Calculated properties

crystal & symmetry & system & method & result \\
\hline
LiAsSe2 & Cc & electrons & HSE06+SOC & thermoelectric power at 600 K and a carrier density of 1e+18 cm⁻³ -583 uV/K; thermoelectric power at 600 K and a carrier density of 1e+19 cm⁻³ -386 uV/K; thermoelectric power at 600 K and a carrier density of 1e+20 cm⁻³ -193 uV/K; thermoelectric power at 600 K and a carrier density of 1e+21 cm⁻³ -58 uV/K \\
SrCaAs2O7 & P-1 & - & r2SCAN & strongest infrared line wavenumber 750 cm^-1; integrated IR intensity (strongest peak) 723 km/mol; ΣI_IR 5727 km/mol; highest longitudinal-optic (LO) polar mode frequency 954 cm^-1 \\